Q: What does transition-state theory on optB88-vdW//r2SCAN+rVV10 give for the reaction Mo(MeCp)(CO)2(NO) → O* + C8H7MoNO2* (Mo(MeCp)(CO)2(NO) = dicarbonyl(methylcyclopentadienyl)(nitrosyl)molybdenum) at a full inhibitor layer of acetic acid (bound by AcOH → C2H3O2* + ½ H2; 5.6 per nm²) on bare TiN(100) (1.78 nm² cell, gas at 10 Pa) (remark: not checked against measurements; from a constrained structure, not a true saddle; the top may be a constrained point on the way into the layer; with estimated vibrations)?
A: The log10 of the first-order rate constant for reaction of the adsorbed species, in s⁻¹, at 250 °C is -24.8.

Q: What does rev-vdW-DF2 give for MoBr4* → MoBr3* + Br* on Mo(110) precovered with 5.3 I/nm² (1.12 nm² cell) (remark: this method missed its lab check on clean surfaces' barriers; the barrier may be too high, as the path starts above the reactants' lowest state; the layer rearranges into a higher form than its reference, and a lower one may exist; the barrier may be too low, as DFT didn't follow the whole path)?
A: The ETS − E(gas-phase reactant) is -1.95 eV.

Task: estimate the PBEsol result for the band of the rock of NH2 bonded to Si (the lower in wavenumber of 2 such; 4 modes per cell) on amorphous Si3N4 with 4.3 NH2 and 4.3 NH per nm² (1.2 nm² cell) (remark: not checked against measurements; one small patch, and a learned potential made the glass; rough, from few k-points).
Answer: in-plane IR intensity per cell (x + y) 610 km/mol

Q: What does HSE06 give for interstitial Hf in diamond cubic Si (space group Fd-3m) (in its lowest form at each charge) (remark: the spin is unsure)?
A: The donor level (0/+) above Ev is 0.87 eV, the d(ET − EV)/dp, +1/0 level is -17 meV/GPa and the linear pressure coefficient of E_CBM − ε(+1/0) is -1 meV/GPa.
Measurements on Si (Fd-3m) find a defect level below the conduction band of 0.4 eV (single crystal, for Hf, donor, interstitial, DLTS).

Task: estimate the ωB97M-V//ωB97X-D3(BJ) result for the gas-phase dissociation WCp(CO)2⁺ → WCp(CO)⁺ + CO (remark: not checked against measurements; a ground state's spin is unsure).
Answer: fragmentation energy at 0 K 2.03 eV

Task: estimate the HSE06-D3(BJ)//r2SCAN+rVV10 result for the etch step *HfF4 + *O + HF(g) + H2O(g) → *HfF4-F + *O-H + H2O(g) (HF splitting its H-F bond over HfF4 and O, with H2O as the proton's relay) on fluorine-terminated m-HfO2(-111) with a F surface density of 18.3 nm⁻² (at a site where one Hf atom starts bonded to O at 1.96, O at 1.98, O at 2.22, F at 2.01, F at 2.05, F at 2.14, F at 2.34 Å, 1.31 nm² cell) (remark: not checked against measurements; other bonds change too; the surface is metastable, as it has a lower form).
Answer: energy of the separated products relative to the separated reactants 0.62 eV and best-site net reaction energy including product desorption, relative to the separated reactants 0.03 eV

Q: What does LDA give for rutile TiO2 with 1 Hf for Ti in 8 formula units ((110) film at +2% biaxial strain, space group Cm, the ideal rutile cell's axes a ≤ b) (remark: not checked against measurements; functionals disagree on whether it's polar; for one orientation of the dopants; its symmetry isn't settled; undoped rutile TiO2 comes out much too soft; includes local shifts around the defects)?
A: The mean Ti polar displacement along the a axis is 0.004 Å, the average Ti polar off-centering along b is 0.004 Å and the c component of the average Ti polar displacement is 0.011 Å.

Task: estimate the r2SCAN+rVV10 result for Ni single atom + V_Se(top) + V_Se(bottom), same column, in free-standing 1H-MoSe2 monolayer (where it lands, in a periodic sheet of 79 atoms).
Answer: E_HOMO − E_vac (atom side) -5.43 eV and lowest unoccupied eigenvalue aligned to the electrostatic vacuum potential on the atom's side -4.28 eV

Q: What does rev-vdW-DF2 give for the reaction Ti(N(CH3)2)2Cl2* + H* → Ti(N(CH3)2)2Cl* + HCl* on Al-terminated γ-TiAl(110)?
A: The Ti-Cl bond length in the transition state (breaking bond) is 3.05 Å, the transition-state Cl–H distance for the bond being formed is 1.37 Å, the abs(ν_imag) at the TS, rigid slab is 66 cm⁻¹, the net atomic Bader charges summed over the adsorbate in the transition state is -1.25 e and the ΔZPE‡ (forward) is -0.05 eV.

Q: What does HSE06 on r2SCAN+rVV10 geometries give for 2H-WSe2 (P63/mmc) doped on the W site to Nb/(Nb + W) = 12.5% (2.0×10²¹ cm⁻³) (bulk layered crystal, periodic array of neutral dopants, at the undoped r2SCAN+rVV10 lattice, no spin-orbit coupling) (remark: not checked against measurements)?
A: The magnetic moment per impurity atom is 0.31 Bohr magnetons, the Nb magnetic moment is 0.07 Bohr magnetons and the mag. moment on the atoms bonded to Nb is 0.01 Bohr magnetons.

Q: What does rev-vdW-DF2 give for CH2_ad on the CoSi(100) facet terminated by both Co and Si and already bearing SiCl at a surface density of 9.4 nm⁻² (1.17 nm² cell) (remark: the layer rearranges into a higher form than its reference, and a lower one may exist)?
A: The minimum bond length from adsorbed-species carbon to surface silicon is 1.86 Å, the minimum bond length from adsorbed-species carbon to surface cobalt is 2.04 Å and the C–H bond length in the adsorbate is 1.09 Å.

Task: estimate the a collision-limit estimate on CCSD(T)//PBE0-D3(BJ) result for the gas-phase reaction W(tBu)F5 → WF5 + tBu (remark: not checked against measurements).
Answer: log10 of the upper-bound first-order rate constant (s⁻¹) in the high-pressure limit at 200 °C 1.2, log10 of the upper-bound first-order rate constant (s⁻¹) in the high-pressure limit at 300 °C 4.6 and log10 of the upper-bound first-order rate constant (s⁻¹) in the high-pressure limit at 400 °C 7.0

Q: What does harmonic transition-state theory on RPBE//rev-vdW-DF2 give for the reaction hfac* + HI* → Hhfac* + I* on Ru(0001) (Hhfac: hexafluoroacetylacetone (enol), hfac: hexafluoroacetylacetonate)?
A: The log10(k_rev/s⁻¹) at 300 °C, per site at unit coverages is -2.1.

Task: estimate the a collision-limit estimate on PBE0-D3(BJ) result for the gas-phase reaction [InMe]2 → 2 InMe (remark: not checked against measurements).
Answer: log10 of the upper-bound first-order rate constant (s⁻¹) in the high-pressure limit at 200 °C 11.6, log10 of the upper-bound first-order rate constant (s⁻¹) in the high-pressure limit at 300 °C 12.4 and log10 of the upper-bound first-order rate constant (s⁻¹) in the high-pressure limit at 400 °C 13.1

Q: What does r2SCAN+rVV10 give for a surface Y atom (bonded to 5 O, and to O of the adsorbate; 1.3 Å below the adsorbate-free surface's top heavy atom; one of 2 alike) beside the adsorbed product of the step O-H* + MoO2Cl2 → O-MoO2Cl* + HCl on hydroxyl-terminated bixbyite Y2O3(111) with 3.1 bridging OH groups per square nanometer (coverage 0.52 per nm²) (remark: the product may have lower forms)?
A: The smallest bonded Y–O distance is 2.17 Å, the length of the longest yttrium–oxygen bond is 2.35 Å and the substrate–adsorbate bond distance d(Y–O) is 2.42 Å.

Q: What does LC-ωPBE-D3(BJ)/SMD//B3LYP-D4 give for HF-mediated Si–O bond scission in the SiO2 model cluster Si(OH)3-OSi(OH)3 in water (3 further explicit waters, etchant at 1 mol/L, an alternative to the lowest path found, associative path) (remark: this method missed its lab check)?
A: The Gibbs free energy barrier at 25 °C (largest rise from the reactants or any preceding minimum) is 67.5 kJ mol⁻¹.